[rev-vdW-DF2] surface reaction Rh(MeNC(Me)NMe)(CO)2(a) → Rh(CH3NC(CH3)NCH2)(CO)2(a) + H(a) on Rh(111) with a preadsorbed Si density of 10.2 nm⁻², 1.57 nm² cell, Me-amd: N,N'-dimethylacetamidinate (remark: this method missed its lab check on clean surfaces' barriers; it binds differently on the clean surface): ΔE_a,app (covered − clean), with gas-phase reference states = 0.81 eV
[rev-vdW-DF2] elementary step Ta(CH3O)4* → Ta(CH3O)3* + CH3O* over the Al termination of Al3Ta(110) in the presence of preadsorbed oxygen (10.8 atoms/nm²), cell cross-section 1.4 nm^2 (remark: this method missed its lab check on clean surfaces' barriers; the layer has a lower arrangement that the search missed; the barrier may be too high, as the path starts above the reactants' lowest state; the saddle has no imaginary mode on a rigid slab; the surface itself rearranges; counts from the reactant's rearranged layer; the barrier may be too low, as DFT didn't follow the whole path): ΔE_a,app (covered − clean), with gas-phase reference states = -0.23 eV
[RPBE//rev-vdW-DF2] the reaction SiH(CH3)3* → Si(CH3)3* + H* on Ir(111) precovered with 7.8 Cl per nm², 1.03 nm² cell (remark: the search may have missed a lower arrangement of the layer; the clean surface's value is doubtful): ΔE_a,app (covered − clean), with gas-phase reference states = 1.34 eV
[rev-vdW-DF2] Ni(CH2CHCH2)2* → Ni(CH2CHCH2)* + CH2CHCH2* step on a mixed Ni/Si-terminated NiSi(111) slab carrying 1.7 co-adsorbed CH2CHCH2 per nm² beforehand, cell cross-section 1.16 nm^2 (remark: this method missed its lab check on clean surfaces' barriers; the layer rearranges into a higher form than its reference, and a lower one may exist; it binds differently on the clean surface): ΔE_a,app (covered − clean), with gas-phase reference states = 0.62 eV
[RPBE//rev-vdW-DF2] dissociation of adsorbed CH3CH2OH into CH3CH2O* and H* on Ru(0001) bearing 1.3 2,4-dimethylpentadienyl per nm², 1.59 nm² cell, dmpd: 2,4-dimethylpentadienyl (remark: the clean surface's cell may differ in width): ΔE_a,app (covered − clean), with gas-phase reference states = 0.04 eV
[optB88-vdW//rev-vdW-DF2] reaction SiH3CH3* → CH3* + SiH3* on Si-terminated IrSi(011) (axes b < a < c) precovered with 7.6 Si per nm², cell cross-section 1.57 nm^2 (remark: the same calculation in rev-vdW-DF2 missed its lab check on clean surfaces' barriers; the surface itself rearranges; it binds differently on the clean surface): ΔE_a,app (covered − clean), with gas-phase reference states = -0.05 eV
[RPBE//rev-vdW-DF2] Si3H8* dissociation to SiH3SiH2SiH2* + H* on the Si-terminated (011) surface of MnP-type RhSi, axes ordered b < a < c, with a precoverage of 12.6 Si per nm², cell cross-section 1.58 nm^2 (remark: the search may have missed a lower arrangement of the layer; the clean surface was searched harder than the layer; it binds differently on the clean surface): ΔE_a,app (covered − clean), with gas-phase reference states = 0.53 eV
[optB88-vdW//rev-vdW-DF2] the reaction Ni(cyclo[C(CHCH3)CHCHCHCH])* → Ni* + cyclo[C(CHCH3)CHCHCHCH]* on Ni-terminated δ-Ni2Si(100) (axes b < a < c) precovered with 15.3 Si per nm², 1.05 nm² cell (remark: the same calculation in rev-vdW-DF2 missed its lab check on clean surfaces' barriers; the saddle has no imaginary mode on a rigid slab; DFT didn't follow the whole path; the saddle is mainly another motion than the bond's breaking; it binds differently on the clean surface): ΔE_a,app (covered − clean), with gas-phase reference states = 0.43 eV
[r2SCAN+rVV10//rev-vdW-DF2] AlH(CH3)2* dissociation to Al(CH3)2* + H* on the (110) face of Al-terminated Al3Ti carrying 3.6 CH3CH(CH3)O per nm², cell cross-section 1.4 nm^2 (remark: the same calculation in rev-vdW-DF2 missed its lab check on clean surfaces' barriers; the layer rearranges into a higher form than its reference, and a lower one may exist; the barrier may be too low, as DFT didn't follow the whole path; it binds differently on the clean surface): ΔE_a,app (covered − clean), with gas-phase reference states = 1.12 eV
[RPBE//rev-vdW-DF2] decomposition of SiH2I2* to SiHI2* + H* over Co/Si-terminated CoSi(100) in the presence of preadsorbed atomic chlorine (8.5 atoms/nm²), cell cross-section 1.17 nm^2 (remark: the layer rearranges into a higher form than its reference, and a lower one may exist; it binds differently on the clean surface; the clean surface's value is doubtful): ΔE_a,app (covered − clean), with gas-phase reference states = 3.98 eV
[RPBE//rev-vdW-DF2] adsorbed HCOOH splitting into adsorbed HCO and OH on Mo(321) predosed with 1.2 PhEt per nm², 1.67 nm² cell, PhEt: ethylbenzene (remark: the clean surface's cell may differ in width): ΔE_a,app (covered − clean), with gas-phase reference states = 0.00 eV
[RPBE//rev-vdW-DF2] reaction Ru(CO)4* → Ru(CO)3* + CO* on Ru/Si-terminated CsCl-type RuSi(110) precovered with 10.3 H per nm², cell cross-section 0.97 nm^2 (remark: the layer rearranges into a higher form than its reference, and a lower one may exist; only an estimate, as no saddle converged; the clean surface's value is doubtful): ΔE_a,app (covered − clean), with gas-phase reference states = 0.31 eV
[optB88-vdW//rev-vdW-DF2] CH3CCCCH2* dissociation to CH3CC* and CH2C* on Al–Rh-terminated RhAl(110) with an adlayer of 15.8 Al atoms nm⁻², cell cross-section 1.01 nm^2 (remark: the same calculation in rev-vdW-DF2 missed its lab check on clean surfaces' barriers; the surface itself rearranges; the clean surface was searched harder than the layer; only an estimate, as no saddle converged): ΔE_a,app (covered − clean), with gas-phase reference states = -0.21 eV
[RPBE//rev-vdW-DF2] H2* → 2 H* on Al/Ir-terminated IrAl(110) with 2.9 N(CH3)2 per nm² preadsorbed, cell cross-section 1.02 nm^2 (remark: the saddle is mainly another motion than the bond's breaking; the clean surface's value is doubtful): ΔE_a,app (covered − clean), with gas-phase reference states = 0.12 eV
[r2SCAN+rVV10//rev-vdW-DF2] SiH2Cl2* → SiH2Cl* + Cl* on Si-terminated NbSi2(10-12) with 9.1 Cl nm⁻² preadsorbed, cell cross-section 1.53 nm^2 (remark: the same calculation in rev-vdW-DF2 missed its lab check on clean surfaces' barriers; the layer has a lower arrangement that the search missed; the surface itself rearranges; counts from the reactant's rearranged layer; the top may be too high, as its layer is in a higher form than the reactant's; the search may have missed a lower arrangement of the layer; may include a further rebuilding of the surface; only an estimate, as no saddle converged; it binds differently on the clean surface): ΔE_a,app (covered − clean), with gas-phase reference states = 2.35 eV
[r2SCAN+rVV10//rev-vdW-DF2] reaction Si2H6* → 2 SiH3* on Si-terminated tetragonal MoSi2(112) precovered with 2.4 (CH3)3CN per nm², cell cross-section 1.65 nm^2 (remark: the same calculation in rev-vdW-DF2 missed its lab check on clean surfaces' barriers; the clean surface's cell may differ in width): ΔE_a,app (covered − clean), with gas-phase reference states = 0.77 eV
[rev-vdW-DF2] the reaction SiHCl3* → SiCl3* + H* on Si-terminated CoSi2(111) precovered with 1.3 iPr-amd per nm², 1.49 nm² cell, iPr-amd: N,N'-diisopropylacetamidinate (remark: this method missed its lab check on clean surfaces' barriers; the clean surface's cell may differ in width): ΔE_a,app (covered − clean), with gas-phase reference states = 0.18 eV
[r2SCAN+rVV10//rev-vdW-DF2] reaction SiH2I2* → SiH2I* + I* on Si-terminated PtSi(011) (axes b < a < c) precovered with 4.4 PF3 per nm², cell cross-section 1.58 nm^2 (remark: the same calculation in rev-vdW-DF2 missed its lab check on clean surfaces' barriers; the layer has a lower arrangement that the search missed; the surface itself rearranges; the layer rearranges into a higher form than its reference, and a lower one may exist; the search may have missed a lower arrangement of the layer; it binds differently on the clean surface): ΔE_a,app (covered − clean), with gas-phase reference states = 0.69 eV
[r2SCAN+rVV10//rev-vdW-DF2] Cu(dmap)2* → Cu(CH3N(CH3)CH2C(CH3)O)(dmap)* + H*, θ-CuAl2(001) (Al-terminated), 5.5 C2H5 nm⁻² precoverage, 1.83 nm² cell, dmap: 1-dimethylamino-2-propoxide (remark: the same calculation in rev-vdW-DF2 missed its lab check on clean surfaces' barriers; the surface itself rearranges; the layer rearranges into a higher form than its reference, and a lower one may exist; the clean surface was searched harder than the layer): ΔE_a,app (covered − clean), with gas-phase reference states = 3.94 eV
[RPBE//rev-vdW-DF2] SiH2Cl2* dissociation to SiH2Cl* + Cl* on the (111) face of Si-terminated NiSi2 carrying 1.7 PF3 per nm², cell cross-section 1.15 nm^2 (remark: only an estimate, as no saddle converged): ΔE_a,app (covered − clean), with gas-phase reference states = -0.09 eV
[optB88-vdW//rev-vdW-DF2] WOF4(a) → WF4(a) + O(a) on Si-terminated t-WSi2(112) predosed to a coverage of 6.4 Cl atoms/nm², cell cross-section 1.24 nm^2 (remark: the same calculation in rev-vdW-DF2 missed its lab check on clean surfaces' barriers; the layer has a lower arrangement that the search missed; the saddle has no imaginary mode on a rigid slab; the surface itself rearranges; may include a further rebuilding of the surface; it binds differently on the clean surface; the clean surface's value is doubtful): ΔE_a,app (covered − clean), with gas-phase reference states = 0.43 eV
[rev-vdW-DF2] Ni(iPr-amd)2* → Ni(CH3CH(CH2)NC(CH3)NCH(CH3)CH3)(iPr-amd)* + H* on Al/Ni-terminated NiAl(110) with 3.0 C2H5 per nm² preadsorbed, 1.64 nm² cell, iPr-amd: N,N'-diisopropylacetamidinate (remark: this method missed its lab check on clean surfaces' barriers; the surface itself rearranges; the clean surface was searched harder than the layer; it binds differently on the clean surface): ΔE_a,app (covered − clean), with gas-phase reference states = 1.25 eV
[optB88-vdW//rev-vdW-DF2] reaction AlH3(N(CH3)3)* → AlH3* + N(CH3)3* on Al/Sc-terminated Al3Sc(111) precovered with 2.5 (MeCp) per nm², cell cross-section 2.03 nm^2 (remark: the same calculation in rev-vdW-DF2 missed its lab check on clean surfaces' barriers; the surface itself rearranges; the layer rearranges into a higher form than its reference, and a lower one may exist; may include a further rebuilding of the surface; it binds differently on the clean surface; the clean surface's cell may differ in width): ΔE_a,app (covered − clean), with gas-phase reference states = 0.44 eV
[optB88-vdW//rev-vdW-DF2] reaction CO* → C* + O* on Al-terminated RuAl(100) precovered with 11.2 CO per nm², cell cross-section 1.07 nm^2 (remark: the same calculation in rev-vdW-DF2 missed its lab check on clean surfaces' barriers; the surface itself rearranges; it binds differently on the clean surface): ΔE_a,app (covered − clean), with gas-phase reference states = 2.39 eV